Computed values

Compound  System  Functional  Remark  Lower limit of the common logarithm of the Ru(0001)-to-SiOCH uptake-rate ratio at 250 °C  Lower limit of the common logarithm of the Ru(0001)-to-SiOCH uptake-rate ratio at 350 °C  Upper limit of log10 of the uptake rate on Ru(0001) over that on SiOCH at 250 °C  Upper limit of log10 of the uptake rate on Ru(0001) over that on SiOCH at 350 °C
bare Ru(0001) vs. methylated amorphous SiO2 standing in for SiOCH, σ(Si-CH3) = 2.8 nm⁻², σ(OH) = 1.4 nm⁻²  initial uptake of tricarbonyl(trimethylenemethane)ruthenium after the inhibitor benzotriazole (100 Pa; a layer with a one-molecule gap in each cell wherever it stays), p_precursor = 10 Pa  transition-state theory on optB88-vdW//r²SCAN+rVV10 (no better than guessing on published processes)  r2SCAN+rVV10 missed its lab check on sticking probabilities; first steps on ideal surfaces, not a film's selectivity; one patch of a glass that a learned potential made; the limits are for a further step that takes 1 s or no time; the slab may have a lower form; this approach missed its lab check on selectivity; uptake on Ru(0001) may be too high; uptake on SiOCH may be too low  7.5  7.0  9.1  10.5